Simulation summary

compound & symmetry & system & theory & remark & result \\
\hline
O$_4$SiZr & I4$_1$/amd, No. 141 & nearest-neighbor P$_{Si}$–V$_{Si}$ pair, in its lowest form at each charge & DD-r2SCAN & not checked against measurements & (0/3-) transition level above the valence band 3.26 eV; pressure coefficient of the energy separation from the VBM up to the (0/-3) level 14 meV/GPa; pressure coefficient of E$_C$ − ε(0/-3) 13 meV/GPa \\
Ca interstitial defect in hydrogenated amorphous silicon nitride with excess Si (SiN:H, 13 at.% H) & - & mean over cells' lowest sites & r2SCAN+rVV10 on r2SCAN geometries & not checked against measurements; the glass is a bond-switching model; a charge between them is left out, as it didn't stay on the guest & (2+/0) transition level above the valence band 1.12 eV \\
CdTe & - & nearest-neighbor Na$_{Cd}$–V$_{Cd}$ pair, in its lowest form at each charge & r²SCAN & the pair may not be bound; not checked against measurements & (1-/3-) transition level above the valence band 0.81 eV; pressure coefficient of the energy separation from the VBM up to the (-1/-3) level -5 meV/GPa; pressure coefficient of E$_C$ − ε(-1/-3) 84 meV/GPa \\
α-quartz O$_2$Si & - & nearest-neighbor Zr$_{Si}$–Li$_{i}$ pair, net spin 1 μB at charge 0 and 0 μB at charge -1 & DD-r2SCAN & - & acceptor ionization energy (0/1-) 8.47 eV; (0/1-) acceptor level below the conduction band 2.11 eV \\